First-principles data

| Compound | Space group | Functional | Rigidity modulus [GPa] | Modulus of elasticity in tension [GPa] | Transverse contraction ratio | Density [g/cm^3] | Modulus of hydrostatic compression [GPa] | Universal elastic anisotropy (A$_{U}$) |
|---|---|---|---|---|---|---|---|---|
| rhombohedral Zr$_{3}$Ni$_{8}$Al | R3m | r²SCAN | 77.3 | 203 | 0.31 | 8.02 | 181 | 0.16 |
| monoclinic Ba$_{5}$SnTe$_{6}$ | C2/m | r2SCAN+rVV10 | 18.7 | 47.4 | 0.27 | 5.26 | 33.8 | 2.0 |
| triclinic SrZnCo(PO$_{4}$)$_{2}$ | P$\bar{1}$ | r2SCAN+U | 42.9 | 111 | 0.29 | 4.32 | 86.1 | 0.55 |
| orthorhombic AgGa | Pnma | r²SCAN | 26.3 | 71.5 | 0.36 | 8.45 | 84.9 | 1.6 |
| orthorhombic Ca$_{4}$In$_{3}$Ge | Pmm2 | r²SCAN | 21.8 | 54.9 | 0.26 | 4.09 | 37.6 | 1.4 |
| cubic BaSn$_{2}$ | Fd$\bar{3}$m | r²SCAN | 24.9 | 61.7 | 0.24 | 6.47 | 39.6 | 0.00 |
| cubic ordered Ba$_{0.125}$Sr$_{0.75}$Ca$_{0.125}$ | Pm$\bar{3}$ | r²SCAN | 6.5 | 16.3 | 0.26 | 2.60 | 11.3 | 3.0 |
| hexagonal PdAg$_{2}$Zn$_{6}$ | P$\bar{6}$2m | r²SCAN | 14.5 | 41.6 | 0.43 | 8.79 | 104 | 4.5 |
| monoclinic Y$_{3}$Zn$_{4}$In$_{2}$ | C2/m | r²SCAN | 47.3 | 116 | 0.23 | 6.44 | 70.0 | 0.50 |
| monoclinic Ti$_{4}$Au$_{3}$Al$_{2}$ | C2/m | r²SCAN | 54.0 | 142 | 0.32 | 9.32 | 126 | 1.8 |
| triclinic Rb$_{2}$HgB$_{9}$Se$_{9}$ | P$\bar{1}$ | r²SCAN | 4.5 | 12.1 | 0.34 | 3.81 | 10.4 | 3.6 |
| hexagonal Ti$_{4}$C$_{2}$SbS | P$\bar{6}$m2 | r²SCAN | 93.3 | 235 | 0.26 | 5.60 | 163 | 0.25 |